Calculated properties

Ga2BN3 [Imm2] was studied in DFT (PBEsol), where its computed smallest direct gap equals 2.730 eV. Within PBEsol+DMFT, a neutral silicon monovacancy in tetragonal TaVSi2As2 [P4mm, tetragonal] (24-atom cell) is found to have a largest lasting moment of a d shell in the paramagnet of 0.317 μB and a largest instantaneous moment of a d shell of 1.850 μB. A sheet of In2TeS was studied in DFT (r2SCAN) (remark: doubtful), where its ionization potential equals 5.95 eV. A neutral C vacancy (site 2 of 2) in Zr8In2C3N3 [P-3m1] (48-atom cell) was studied in HISS, where its density of states within about 0.4 eV of the Fermi level equals 0.254 states/eV per atom. Within hybrid DFT (HSE06), monoclinic BaScCuSe3(010) surface [P21/m, monoclinic] (8.0 Å film) is found to have a computed smallest direct gap of 2.621 eV. P substituting for As (site 6 of 6) in In5GaAs6 [P3m1] (1 in 18) was studied in hybrid DFT (HSE06) (remark: doubtful: it includes the strain energy of another functional's geometry), where its substitution energy equals 0.04 eV. monoclinic KLi2LuSb2 [C2/m, monoclinic] was studied in MS1, where its computed band gap equals 0.66 eV. Within HSE03+SOC, orthorhombic Cd4ZnS4Se [Imm2, orthorhombic] is found to have a computed smallest direct gap of 1.732 eV.